Crystal & Symmetry & Case & Functional & Remark & Result \\
\hline
WC & P-6m2 & WC-type structure, in tension along [0001], other stresses relaxed & DFT-r2SCAN & - & distance between the W-C neighbours that the load stretches most (at 0% tensile strain) 2.199 Å; distance between the W-C neighbours that the load stretches most (at 1% tensile strain) 2.206 Å; distance between the W-C neighbours that the load stretches most (at 2.5% tensile strain) 2.217 Å; distance between the W-C neighbours that the load stretches most (at 5% tensile strain) 2.236 Å; distance between the W-C neighbours that the load stretches most (at 7.5% tensile strain) 2.255 Å; distance between the W-C neighbours that the load stretches most (at 10% tensile strain) 2.275 Å \\
clean NiSi(010) surface (indexed in Pnma with b as the shortest axis) & - & surface Ni atom (bonded to 6 Si, and to Ti of the adsorbate; 1.5 Å below the adsorbate-free surface's top heavy atom; one of 2 alike) beside intact adsorbed TiI4, coverage 0.89 per nm² & PBEsol ΔSCF on r2SCAN+rVV10 geometries & its lab check passed, but had no case like this; the thin slab distorts; the surface is metastable, as it has a lower form; partly dissociated, with a bond stretched by over 18%; its calibration, in a metal, may not carry over; at best metastable, as a reacted form is lower & core-level Ni 2p3/2 binding energy (from the Fermi level, calibrated to one measured line) 853.26 eV \\
a-InGaZnO (In:Ga:Zn = 1:2:1) & - & O atom (bonded to 2 Ga and 1 Zn; 3.04 Å from the defect) at interstitial H (charge -1; as H on metal; nearest metals Ga at 1.6 Å, In at 2.1 Å, Zn at 2.9 Å, Zn at 3.4 Å and Zn at 3.4 Å) & LAK on r2SCAN geometries & such values missed their lab check; a learned potential made the glass; usually not the lowest form at this charge; includes a lasting rearrangement of the glass & quadrupole coupling C_Q of ¹⁷O 5.45 MHz \\
γ-TiAl(110) slab with one Rh-for-Al substitution 5.5 Å from its Al-terminated surface & - & indices of the four-atom cell & rev-vdW-DF2 & - & height of Rh above the clean surface's top atoms -5.57 Å; displacement of Rh from the lattice site 0.02 Å; distance from Rh to the nearest Al 2.73 Å; distance from Rh to the nearest Ti 2.81 Å; Bader charge of Rh -2.20 e; largest displacement of a host atom 0.10 Å \\
HBr on clean Ag(111) & - & coverage 0.87 per nm², intact & r2SCAN+rVV10 & - & deformation energy of the surface 0.00 eV; deformation energy of the adsorbate 0.02 eV; interaction energy of the deformed adsorbate and surface -0.32 eV; nonlocal dispersion term of the adsorption energy -0.17 eV; zero-point energy change on adsorption -0.01 eV; highest harmonic wavenumber of the adsorbate 2143 cm-1 \\
amorphous In-Ga oxide (In:Ga = 1:1) & - & hydroxyl's O at an O vacancy holding two H (charge +2) & r2SCAN ΔSCF & a learned potential made the glass; without the cell's charged background, about 0.2 eV higher per unit of positive charge; some sites aren't minima in HSE06 & core-level O 1s binding-energy shift (relative to its element's mean in the defect-free film, mean over 8 sites) 1.48 eV; core-level O 1s binding-energy shift (relative to its element's mean in the defect-free film, lowest of 8 sites) 1.18 eV; core-level O 1s binding-energy shift (relative to its element's mean in the defect-free film, highest of 8 sites) 1.67 eV \\
BN (boron nitride) & #216 & B knock-on, bonded to 4 N, 184-atom cell at 0 K, kicked along [1 1 0.17], 28° from pointing at a bonded neighbour, on a line that passes 0.3 Å from the B atom 2.5 Å ahead, one trajectory after a recoil of 51.4 eV & HSE06 on r2SCAN geometries & not checked against measurements & potential energy over the perfect crystal's (at the trajectory's highest frame) 40.87 eV \\
gas-phase formation of Si(CH₃)₂(NH₂)₂ and CH₄ from Si(CH₃)₃(NH₂) and NH₃ by protonolysis & - & - & PBE0-D3(BJ)//ωB97X-D3(BJ) & the same calculation in ωB97M-V missed its lab check on activation energies & activation enthalpy at 298 K (from separated reactants, singlet path) 181.8 kJ/mol \\
GaSb (space group F-43m) doped with 2.7×10²⁰ cm⁻³ Be occupying 1.56% of the Ga sublattice & - & periodic array of neutral dopants, at the undoped r2SCAN+rVV10 lattice & DFT-r2SCAN & not checked against measurements & calculated change in the band gap from the dopants' lattice strain alone 0.033 eV \\
gaseous ZnEt(OH) & - & name: ethyl(hydroxo)zinc & binary-encounter-Bethe (BEB) theory on G0W0 levels//ωB97X-D3(BJ) & not checked against measurements & total electron-impact ionization cross section at 100 eV 10.9 Å²; total electron-impact ionization cross section at 200 eV 9.32 Å²; total electron-impact ionization cross section at 500 eV 5.97 Å²; total electron-impact ionization cross section at 1000 eV 3.79 Å² \\
a 2-atom Nb cluster on hydroxylated monoclinic HfO2(-111), with 2.3 terminal OH and 2.3 bridging OH per nm² & - & lowest form found, unreacted with the surface & rev-vdW-DF2 & the same calculation in r2SCAN+rVV10 missed its lab check; rests on an intact structure that is metastable against reacting with the surface & binding energy per atom against isolated adatoms (positive if bound) 1.33 eV; energy to detach one atom as an isolated adatom 2.67 eV; energy per atom relative to the bulk metal 3.02 eV \\
the first transition state in the aqueous cleavage of the Si-Si bond of Si(OH)3-Si(SiH3)3 (a cluster model of silicon) by water & - & 3 further explicit waters, in pure water, associative path; at this point: Si-O forms & ωB97M-V/SMD//B3LYP-D4 & - & Si-Si Wiberg bond order (bond to the leaving group) 0.87; intrinsic atomic orbital charge on the central Si 1.55 e; intrinsic atomic orbital charge on the leaving Si -0.25 e; Si-O Wiberg bond order (forming bond) 0.21 \\
amorphous oxide of Ga and Zn in the atomic ratio 1:2 & - & Ga atom (bonded to 4 O; 1.92 Å from the defect) at an O vacancy (charge +2; the missing O was bonded to 1 Ga and 2 Zn; nearest metals Zn at 1.8 Å, Ga at 1.9 Å, Zn at 2.2 Å, Ga at 3.1 Å and Zn at 3.4 Å) & DFT-r2SCAN & not checked against measurements; a learned potential made the glass; includes a lasting rearrangement of the glass; without the cell's charged background, about 0.2 eV higher per unit of positive charge; with the core hole its sign may differ & initial-state Ga 1s binding-energy shift (relative to its element's mean in the defect-free film) 0.44 eV; initial-state Ga 1s binding-energy shift (relative to the same atom without the defect) 0.30 eV \\
three-Ga-backed As dangling-bond trap near the HfO₂-on-GaAs(110) interface & - & 1.2 Å into the GaAs from interface 2, the lower (110) face of GaAs against HfO2, total charge +1, reaction: As-H → bare As + H in a nearby bond & DFT-r2SCAN & one path at one site in one model; the bonds that change differ from those named; a carrier stays in the bands, so the reacting atoms have another charge; only H's modes are counted; not checked against measurements & zero-point correction to the forward barrier (with hydrogen) -0.106 eV; zero-point correction to the forward barrier (with deuterium) -0.075 eV; zero-point correction to the reverse barrier (with hydrogen) -0.104 eV; zero-point correction to the reverse barrier (with deuterium) -0.074 eV; zero-point correction to the reaction energy (with hydrogen) -0.002 eV; zero-point correction to the reaction energy (with deuterium) -0.002 eV \\
OH-covered a-InGaZnO₄ with 6.9 OH nm⁻² & - & reaction O-H* + O-SiH2I* → (O)2SiH2* + HI (later ligand exchange; following O-H* + SiH2I2 → O-SiH2I* + HI; the grafted Si is bonded to one O of the surface), 1.16 nm² cell & transition-state theory on HSE06-D3(BJ)//r2SCAN+rVV10 & r2SCAN+rVV10 missed its lab check on barriers; one patch of a glass that a learned potential made; the forward barrier counts from a state in which a bond has already changed; the saddle may be that of another motion & log10 of the rate constant of crossing the barrier in s⁻¹ (from an intermediate, 100 °C) 6.3; log10 of the rate constant of crossing the barrier in s⁻¹ (from an intermediate, 200 °C) 7.7; log10 of the rate constant of crossing the barrier in s⁻¹ (from an intermediate, 300 °C) 8.6; log10 of the rate constant of crossing the barrier in s⁻¹ (from an intermediate, 400 °C) 9.3 \\
Si (silicon) & #227 & Cu substituting for Si at the 90° Shockley partial, Burgers vector 1/6⟨112⟩, line along ⟨110⟩, glide plane (111), core structure: glide set, with the double-period reconstruction, one defect per 15.4 Å of line & DFT-r2SCAN & this method missed its lab check & binding energy to the dislocation (positive if they attract, charge -1) 1.37 eV; binding energy to the dislocation (positive if they attract, charge +1) 1.07 eV; binding energy to the dislocation (positive if they attract, charge 0) 1.09 eV \\
thermal ALD of MoSi2 on Mo/Si-terminated tetragonal MoSi2(110) from MoF5, then SiH4, then H2 & - & doses: 10 Pa for 2 s then 100 Pa for 10 s then 100 Pa for 10 s, with 5 s purges & a mean-field microkinetic model on RPBE//rev-vdW-DF2 (worse than guessing on published processes) & this model missed its lab check; growth from the precursor alone may be false; some by-products' volatility is assumed; no growth of MoSi2; that may be false, as this functional puts deposition too far uphill; the amount may depend on the film's assumed reach & net Mo growth per cycle (100 °C) 0.14 atoms/nm²; net Si growth per cycle (100 °C) 0.27 atoms/nm² \\
Pt(111)/wz-Al₀.₆₇Sc₀.₃₃N(0001)/Pt(111) heterostructure under short-circuit conditions & - & 8 cation planes thick, ordered alloy with zigzag chains of the rarer cation, fcc Pt strained to fit the film, single domain, with In in place of all the outermost cations at its top interface & PBEsol on r2SCAN+rVV10 geometries & not checked against measurements; an interface reacted & energy difference between the polarities (polarized up minus down) -1.50 J/m² \\
the reaction NH3* → NH2* + H* on Rh(211) precovered with 5.6 Cl per nm² & - & 1.07 nm² cell & RPBE//rev-vdW-DF2 & the barrier may be too high, as the path starts above the reactants' lowest state; the layer rearranges into a higher form than its reference, and a lower one may exist & activation barrier from the adsorbed reactant 1.83 eV; reverse activation barrier from the separately adsorbed products 1.02 eV; energy of the transition state less that on the clean surface, both relative to the gas 0.79 eV \\
zinc-blende gallium phosphide & #216 & V_P defect, net spin 1 μB at charge 0 and 0 μB at charge -1 & HISS & one charge is never the lowest (negative U); such values missed their lab check & relaxation energy (charge 0, from the geometry of charge -1) 0.68 eV; relaxation energy (charge -1, from the geometry of charge 0) 0.85 eV \\
P-4m2 GaAlAs₂ with 6.8×10²⁰ Te atoms/cm³ occupying 3.12% of the As positions & - & ordered alloy, periodic array of neutral dopants, at the undoped r2SCAN lattice, no spin-orbit coupling & HSE06 on r2SCAN geometries & not checked against measurements; the sampled k-points may miss some valleys & Fermi level above the conduction band edge (undoped host with as many electrons in jellium) 0.395 eV \\
Ta solute at the CSL-matched Cu(111)‖Ti(0001) interface & - & one solute atom per 0.66 nm², matched at 4:3 surface cells, rotated by 30°, Ti strained by -0.6% and -0.6% & DFT-r2SCAN & this method missed its lab check; an idealized interface, with no sites tried inside the Ti; the conductor would break within itself first & Rice-Wang change in the work of separation per solute atom (negative if embrittling) (solute on the Ti fracture surface) 1.51 eV; change in the work of separation per area (solute on the Ti fracture surface) 0.36 J/m² \\
amorphous In-Ga-Zn oxide (In:Ga:Zn = 2:3:1) & - & In atom (neighbours O at 2.09, 2.11, 2.13, 2.21 and 2.32 Å; nearest metal In at 2.99 Å; 1.93 Å from the defect) at an O vacancy with one H 3.3 Å away (charge 0; as H on metal; the missing O was bonded to 2 In, 1 Ga and 1 Zn; the metals nearest to the vacant site are In at 1.9 Å, In at 2.0 Å, In at 2.6 Å, In at 2.8 Å and Ga at 3.4 Å) & LAK on r2SCAN geometries & not checked against measurements; a learned potential made the glass; the isotropic part lacks core polarization; this form is never the stable one in HSE06 & isotropic ¹¹⁵In hyperfine coupling 768 MHz; principal ¹¹⁵In hyperfine value (smallest in size) 718 MHz; principal ¹¹⁵In hyperfine value (middle in size) 719 MHz; principal ¹¹⁵In hyperfine value (largest in size) 866 MHz \\
cubic diamond (carbon) & - & B_C-N_C, charge -1, spin 1/2, about Cs symmetry, nucleus: C with 4 C at 1.53 to 1.54 Å, 3.74 Å from the atom with the most spin, mean of 2 alike & DD-PBE0 on HSE06 geometries & - & isotropic ¹³C hyperfine coupling a 13.3 MHz; axial ¹³C hyperfine coupling b (A∥ = a + 2b) 1.04 MHz; net spin on the atom (in its Voronoi cell) 0.009 electrons \\
alpha-gallium nitride & - & Li_Ga-Fᵢ, net spin 1 μB at charge 0 and 0 μB at charge -1 & DFT-HSE06 & the same atoms are lower as another defect; from an extrapolated curve; such barriers missed their lab check, and real ones can be far lower & classical capture barrier from the configuration-coordinate curves (hole capture at charge -1) 0.08 eV \\
Mg/Hf co-substituted GaN in the layered hexagonal phase, kept flat, with cation-site fractions of 16.7% and 16.7%, respectively & - & clamped to the wurtzite phase's (0001) plane at -2% biaxial strain, one quasi-random Ga32Mg8Hf8N48 cell & r2SCAN+rVV10 & - & volume per cation site 22.77 Å³; c/a ratio 1.586; mean in-plane stress (positive if tensile) -28.6 GPa \\
amorphous In-Ga-Zn oxide (In:Ga:Zn = 2:1:1) & - & O atom (bonded to 1 In, 1 Ga and 2 Zn; 3.17 Å from the defect) at an O vacancy holding one H (charge +1; as H on metal; the missing O was bonded to 1 In and 2 Ga; nearest metals Ga at 1.7 Å, Ga at 2.2 Å, In at 2.3 Å, In at 3.0 Å and Zn at 3.4 Å) & HSE06 on r2SCAN geometries & such values missed their lab check; a learned potential made the glass & quadrupole coupling C_Q of ¹⁷O 3.68 MHz \\
4H-SiC & P63mc & C on Si's site next to Cl on C's site, 4H polytype, charge +2, spin 1/2, on the hexagonal site of Si and the quasi-cubic site of C, about Cs symmetry, nucleus: Si with 4 C at 1.87 to 1.91 Å, 2.61 Å from the atom with the most spin, mean of 2 alike & PBEsol on HSE06 geometries & - & net spin on the atom (in its Voronoi cell) 0.038 electrons \\
amorphous oxide of In and Zn in the atomic ratio 1:2 & - & Zn atom (neighbours O at 1.99, 2.00 and 2.00 Å; H at 1.74 Å; nearest metal Zn at 2.91 Å; 1.74 Å from the defect) at an O vacancy holding one H (charge +1; as H on metal; the missing O was bonded to 2 In and 2 Zn; nearest metals Zn at 1.9 Å, In at 2.1 Å, In at 2.2 Å, Zn at 2.7 Å and Zn at 3.4 Å) & HSE06 on r2SCAN geometries & such values missed their lab check; a learned potential made the glass; includes a lasting rearrangement of the glass & quadrupole coupling C_Q of ⁶⁷Zn -15.7 MHz; field-gradient asymmetry η 0.75 \\
HCOOH(a) → HCO(a) + OH(a) on Ru(0001) precovered with 5.9 × 10¹⁴ CH₃/cm² & - & 1.02 nm² cell & RPBE//rev-vdW-DF2 & not checked against measurements; an adsorbed state may be short-lived & reaction energy (each species adsorbed separately) -0.22 eV \\
Al₃Ru₂ & #139 & Si diffusing by the vacancy mechanism, starting from Si on Ru's site and a vacancy of Ru, whose lowest pair has Si moved to Al's site & DFT-r2SCAN & - & Bader charge of Si (at the transition state) 0.50 e; magnetic moment of Si (at the transition state) 0 μB; relaxation volume (at the transition state) 6.1 Å³; shortest Si-Ru distance (at the transition state) 2.32 Å; shortest Si-Al distance (at the transition state) 2.58 Å \\
TiSi (titanium monosilicide) & #62 & Ir_Ti defect & optB86b-vdW on r2SCAN geometries & not checked against measurements & solution energy (against bulk Ir and bulk Ti) 1.80 eV \\